Calculated properties

Q: What does r²SCAN give for face-centred cubic copper (110) with a thin melt-quenched SiO2 cap layer (39 atoms/nm² layer, averaged over 2 samples, 108 Å² surface cell) (remark: a learned potential made the layer)?
A: The mean Cu-O bond length between added atoms and substrate is 2.02 Å.